DFT results

Formula; Space group; Method; Result
hexagonal AuCuSr₂P₂; No. 187; r²SCAN; "elastic modulus c11 147 GPa; elastic modulus c12 48.1 GPa; elastic modulus c13 41.6 GPa; elastic modulus c33 95.0 GPa; elastic modulus c44 38.3 GPa"
monoclinic Y₂Si; No. 12; r²SCAN; "elastic modulus c11 90.7 GPa; elastic modulus c12 40.4 GPa; elastic modulus c13 33.4 GPa; elastic modulus c22 114 GPa; elastic modulus c23 41.6 GPa; elastic modulus c33 133 GPa"
trigonal GaCo₃Fe₂; No. 164; r²SCAN; "elastic modulus c11 387 GPa; elastic modulus c12 133 GPa; elastic modulus c13 107 GPa; elastic modulus c33 409 GPa; elastic modulus c44 98.3 GPa; elastic modulus c14 38.7 GPa"
orthorhombic CdTbCsTe₃; No. 63; r²SCAN+rVV10; "elastic modulus c44 8.5 GPa; elastic modulus c55 18.2 GPa; elastic modulus c66 15.0 GPa"